compound  space group  system  method  remark  result
cubic LiAu3  Pm-3m, no. 221  r2SCAN structure  hybrid DFT (HSE06)  -  areal ballistic conductance for transport normal to the (001) plane 0.606 ×10¹⁵ S/m²; areal ballistic conductance for transport normal to the (110) plane 0.651 ×10¹⁵ S/m²; areal ballistic conductance for transport normal to the (111) plane 0.654 ×10¹⁵ S/m²
SiH2N(C(CH3)(NCH3))(CH3)* → Me-amd* + SiH2* on the Co/Si-terminated CoSi(100) surface  -  Me-amd: N,N'-dimethylacetamidinate  rev-vdW-DF2  this method missed its lab check  intrinsic activation energy of the surface step, from the adsorbed reactant 0.14 eV
interstitial H near the interface of amorphous SiO2 on amorphous InGaZnO4  -  0.9 Å into the amorphous InGaZnO4 from interface 1, bonded to 1 O at charge +1, bonded to 2 Ga at charge -1  hybrid DFT (HSE06)  one site in one model  total spin magnetisation in charge state +1 0.00 Bohr magnetons; nearest-neighbour distance of the H atom (H–O), q = +1 1.004 angstrom; intrinsic atomic orbital (IAO) partial charge of H in charge state +1 0.38 e
amorphous WO3 with 4.1 × 10¹⁴ OH/cm² (model of W native oxide)  -  methoxo(methyl)bis(methylcyclopentadienyl)hafnium adsorbed, 1.46 nm² cell  r2SCAN+rVV10  not checked against measurements; one patch of a glass that a learned potential made  ΔE_ads for the molecularly adsorbed state (negative = stable) -1.41 eV
Si(111), with one CH3 on each top Si atom  -  recoil ejection of Si(CH3) from the surface, kick along the outward normal to the group Si(CH3) as a whole, which has 3 Si-Si bonds to the surface and whose Si lies 2.30 Å below the highest atom, 1.15 nm² cell at 0 K, one trajectory after a recoil of 8.971 eV  r2SCAN molecular dynamics  -  potential energy gained by the system at time 8.43 fs 0.96 eV; potential energy gained by the system at time 17.26 fs 2.86 eV; potential energy gained by the system at time 29.26 fs 5.09 eV; potential energy gained by the system at time 44.26 fs 6.81 eV; potential energy gained by the system at time 65.26 fs 6.98 eV; potential energy gained by the system at time 90.76 fs 7.72 eV
hydrolytic Si–N scission by the acid H3O⁺(aq) in a Si(NH2)3-N(SiH3)2 cluster representing silicon nitride  -  3 further explicit waters, etchant at 1 mol/L, associative path  ωB97M-V/SMD//B3LYP-D4  this method missed its lab check  Eel(reactant complex) − Eel(separated reactants) -81.1 kJ/mol; electronic energy of the first transition state (Si-O bond formation) relative to the separated reactants -77.8 kJ/mol; electronic energy of formation of the first intermediate (adduct) from the isolated reactants -95.5 kJ/mol; ΔE_elec of transition state TS2 (3-fold H transfer) vs. separated reactants -72.9 kJ/mol; ΔE_elec of INT2 (adduct) vs. separated reactants -161.3 kJ/mol; electronic energy of the third transition state relative to the separated reactants (Si-O forms and 2 H transfers) -90.9 kJ/mol
HNMe2 adsorbed on hydroxylated monoclinic HfO2(001), with 7.6 bridging OH per nm²  -  coverage 0.95 per nm², intact  RPBE-D3//r2SCAN+rVV10  not checked against measurements  adsorption energy E_ads (negative = exothermic) -0.93 eV
beta-SiC  -  Pt atom occupying a C lattice site, neutral, 1e20 defects/cm³  PBEsol (partly with r2SCAN force constants) + T-matrix and Boltzmann transport  the same calculation in r2SCAN missed its lab check; from a small supercell, whose images affect the defect strongly  lattice thermal conductivity at 300 K with defect scattering from the mass difference only 153 W/m·K; κ_lat at 300 K with the defect modeled as a pure force-constant perturbation 246 W/m·K
amorphous In-Zn-O with In:Zn = 1:3  -  Zn atom (bonded to 4 O at 1.93 to 2.02 Å) (the lower in coupling of 2 such), defect-free, quenched sample 1  DFT (r2SCAN)  such values missed their lab check; a learned potential made the glass  ⁶⁷Zn quadrupole coupling C_Q (eQV_zz/h) -10.4 MHz; quadrupole asymmetry parameter η 0.73
a-In-Ga-Zn-O (In:Ga:Zn = 5:1:3) containing an H_i defect  -  charge -1, as a hydroxyl whose O is bonded to Zn at 1.98 Å, In at 2.23 Å, with the next O 2.0 Å from H  DFT (r2SCAN)  a learned potential made the glass; this method's wavenumbers just missed their lab check  harmonic O-H stretching frequency 3437 1/cm; oxygen–hydrogen bond length 0.980 angstrom; net Bader charge of H 0.58 e
the gas-phase reaction Zn(vinyl)Cl → ZnCl + vinyl  -  -  ωB97M-V//PBE0-D3(BJ) in PySCF  not checked against measurements  bond strength as the dissociation enthalpy at T = 298 K 336.1 kJ/mol
gas-phase dissociative ionization e⁻ + AlCl(SMe) → Al(SMe) + Cl⁺ + 2 e⁻  -  -  r2SCAN-D4//ωB97X-D3(BJ)  not checked against measurements  thermochemical threshold at 0 K 16.69 eV
clean (110)-oriented NiAl surface  -  Ru atom (in a molecule with no bond to the surface; bonded to 10 C) of intact adsorbed Ru(EtCp)2, coverage 1.08 per nm²  r2SCAN on r2SCAN+rVV10 geometries  the hole is probably overscreened in this small cell; a charge-transfer final state, so the main line may lie higher  Bader atomic charge q(Ru) in the core-hole final state, hole charge counted 0.34 e; number of electrons gained by the adsorbate on core-hole formation from Bader analysis, which overestimates the charge transfer 0.43
gas-phase fragmentation [Ni(C2H4)(CO)3]⁻ (weakly associated fragments) → [Ni(C2H4)(CO)2]⁻ + CO  -  -  ωB97M-V//ωB97X-D3(BJ)  not checked against measurements; the double hybrid and the other functionals disagree  energy change on dissociation at 0 K 0.74 eV
gaseous MoO2Br  -  name: bromodioxomolybdenum  ωB97M-V//ωB97X-D3(BJ)  -  weight of Mo-centered 4d orbitals in the vertical-ionization hole orbital 58 %; weight of O-centered 2p orbitals in the vertical-ionization hole orbital 19 %; weight of Mo-centered 5s orbitals in the vertical-ionization hole orbital 15 %; hole-orbital weight outside the occupied free-atom shells (vertical ionization) 5 %; r_rms of the orbital vacated on vertical ionisation 1.4 angstrom
sphalerite-type Ga0.75Sc0.25N with Lu occupying 16.7% of the cation sublattice  -  stress-free, one quasi-random Ga28Sc12Lu8N48 cell  HSE06 on r2SCAN+rVV10 geometries  not checked against measurements  energy referenced to the wurtzite polymorph 80.6 meV per formula unit
D011 Al3Ni  -  (101) top surface, current along [010], single crystal with fully diffuse surfaces  r2SCAN + a Boltzmann size-effect model  not checked against measurements; its bulk resistivity comes from a calculation that missed its lab check  electrical resistivity as a 5 nm thin film at 295 K 23.4 μΩ·cm; electrical resistivity as a 10 nm thin film at 295 K 17.9 μΩ·cm; electrical resistivity as a 20 nm thin film at 295 K 14.9 μΩ·cm
Si–C bond cleavage in the SiC or SiCO cluster model Si(OH)F2-CH2SiH3 by HF in aqueous solution  -  3 further explicit waters, etchant at 1 mol/L, associative path  ωB97M-V/SMD//B3LYP-D4  this method missed its lab check  maximum Gibbs energy rise from the reactants or any minimum to a later transition state at 25 °C 146.4 kJ/mol; per-bond log10 TST rate (rate in s⁻¹) for 1 M etchant at T = 25 °C -12.9; base-10 logarithm of the second-order rate constant per bond in L/(mol·s) from the Eyring equation at 25 °C and infinite dilution -12.9
freestanding (110)-oriented monoclinic Hf0.5Zr0.5O2 (P21/c) thin film with a thickness of 8 cation layers  -  Hf and Zr in alternate planes, in-plane lattice relaxed, with areas as cut, bare  one-shot HSE06 on r2SCAN+rVV10 orbitals and geometries  not checked against measurements  surface formation energy (mean of both faces) 1.40 J/m²; excess energy over the monoclinic bulk crystal (space group P21/c) 418.5 meV per cation; relative energy of the parent bulk polymorph, referenced to bulk monoclinic P21/c 0.1 meV per cation
amorphous InGaZnO4 (cooled at 270 K/ps)  -  O atom (neighbours Zn at 1.96 Å (which has 4 O), Zn at 1.98 Å (4 O), In at 2.05 Å (4 O); 2.93 Å from the defect) at an O vacancy (charge +2; the missing O was bonded to 1 In and 2 Zn; nearest metals Zn at 1.9 Å, Zn at 2.3 Å, In at 2.4 Å, Zn at 3.3 Å and In at 3.3 Å), 1 eV broadening, energy scale calibrated to ZnO's measured peak  LAK with a full core hole on r2SCAN geometries  such values missed their lab check; a learned potential made the glass  photon energy at which the O K-edge absorption cross section first reaches 0.25 Mb 530.06 eV; center of mass of the O K-edge XAS spectrum between 528 and 548 eV 538.55 eV; E_peak (O K-edge XAS, peak 1 of 5) 530.5 eV; O K-edge photoabsorption peak location (no. 2 of 5) 533.2 eV; O K-edge XANES peak position (peak 3 of 5) 536.8 eV; energy position of peak 4 of 5 in the O K-edge X-ray absorption near-edge structure 542.4 eV
protonation of adsorbed acac by NH3* to form Hacac* and NH2* on Ni(111)  -  Hacac: acetylacetone (enol), acac: acetylacetonate  harmonic transition-state theory on RPBE//rev-vdW-DF2  -  log₁₀(k1/s⁻¹), forward step, per site with θ = 1 for each adsorbed reactant, T = 200 °C 2.0; log₁₀(k1/s⁻¹), forward step, per site with θ = 1 for each adsorbed reactant, T = 300 °C 3.7; log₁₀(k1/s⁻¹), forward step, per site with θ = 1 for each adsorbed reactant, T = 400 °C 5.0; log10 kb (s⁻¹ per site, unit coverages) at 300 °C 8.6
gaseous SrMe  -  name: methylstrontium  PBE0-D3(BJ)//ωB97X-D3(BJ)  not checked against measurements  ionization energy without geometry relaxation 5.19 eV; adiabatic IE 5.16 eV; vertical electron affinity 0.80 eV; adiabatic electron affinity (AEA) 0.83 eV; negative-ion vertical detachment energy 0.83 eV
monomeric TMA on germanium(100)-(2×1) with one Cl atom on each dimer atom  -  coverage 0.78 per nm², intact  r2SCAN+rVV10  not checked against measurements; at best metastable, as a reacted form is lower in r2SCAN+rVV10  adsorption energy with respect to half a free trimethylaluminium dimer 0.16 eV
a-SiO2  -  reaction Si-O + HF → Si-F + H-O of one molecule with one Si-O bond, at one 1.63 Å bond picked as typical, with the attacked Si bonded to 4 O, and the leaving O to 2 Si at an angle of 126° to the bond, at the transition state  r2SCAN+rVV10  a learned potential made the glass; the highest of 2 saddles  partial charge of the attacked silicon from Bader analysis 3.27 e; QTAIM charge of the leaving O atom -1.56 e; partial charge (Bader) on the molecule's F -0.80 e; Bader charge on the transferred H atom 0.69 e